Calculated properties

formula; system; functional; remark; theoretical Zr d in-gap level position (majority spin, mean) relative to the valence band maximum [eV]; theoretical minimum energy of the spin-majority Zr d level in the band gap, measured from the valence band maximum [eV]; theoretical E_top(Zr d, majority spin, in gap) − E_VBM [eV]; occupancy of the majority-spin in-gap Zr d level [%]; Zr character of the majority spin in-gap Zr d level [%]
Zr-doped InP (F-43m, 6.1×10²⁰ cm⁻³, 3.12% of In sites substituted); neutral dopants repeated periodically, r2SCAN-rVV10 lattice constants of the undoped host, site symmetry -42m, SOC neglected; LAK on r2SCAN geometries; "not checked against measurements; another form is close in energy, and other methods may prefer it"; 1.43; 1.37; 1.47; 100; 66